DFT results

Zr₃NiN (Cmcm, no. 63) was studied in optB88-vdW (remark: doubtful: it includes the strain energy of another functional's geometry), where its ΔHf equals -1.08 eV/atom.

Within HSE06, PdAuSn2 (P-3m1) (remark: doubtful: it includes the strain energy of another functional's geometry) is found to have a ΔHf of -0.40 eV/atom.

Within r2SCAN+D4, BeZnTe₂ (Pmc2₁, no. 26) (remark: doubtful: it includes the strain energy of another functional's geometry) is found to have a ΔHf of -0.50 eV/atom.

ordered BeGe₀.₅Si₀.₅P₂ (I4̄, no. 82) was studied in HSE06, where its ΔHf equals -0.40 eV/atom.

Within LDA, CsRbCaBrI₃ (Imm2, no. 44) is found to have a ΔHf of -1.97 eV/atom.

ZrWS4 (Cm) was studied in LDA, where its ΔHf equals -1.36 eV/atom.

Li2Ga2SeTe3 (C2) was studied in PET-OMat-S (machine-learned potential), where its ΔHf equals -0.70 eV/atom.

IrRuO₄ (Cmmm, no. 65) (SL with (m, n) = (1, 1)) was studied in HSE06 (remark: doubtful: it includes the strain energy of another functional's geometry), where its ΔHf equals -0.88 eV/atom.

Cu3PtGa4 (P4/mmm) was studied in r2SCAN, where its ΔHf equals -0.10 eV/atom.

BaSiN2 (I-42d) was studied in SOGGA, where its ΔHf equals -1.23 eV/atom.

Hf3Te2 (I4/mmm) was studied in PET-OMAD-S (machine-learned potential) (remark: doubtful: it includes the strain energy of another functional's geometry), where its ΔHf equals -0.63 eV/atom.

ordered Al₂CS₀.₅Se₀.₅ (I4̄, no. 82) was studied in HSE06 (remark: doubtful: it includes the strain energy of another functional's geometry), where its ΔHf equals -0.61 eV/atom.

Within SevenNet-0 (machine-learned potential), Mg₂ZrCu (P4/mmm, no. 123) (remark: doubtful: it relaxed to a cell whose proportions differ from the given one's by over 8%) is found to have a ΔHf of 0.02 eV/atom.

Within PBEsol, Pt₃Au₆Zn₂Hg (Cmm2, no. 35) is found to have a ΔHf of -0.12 eV/atom.

Within MACE-MPA-0 (machine-learned potential), CsRbThSrS₄ (P2/m, no. 10) is found to have a ΔHf of -1.81 eV/atom.

Within r2SCAN, In₃NO₃ (R3̄m, no. 166) is found to have a ΔHf of -1.31 eV/atom.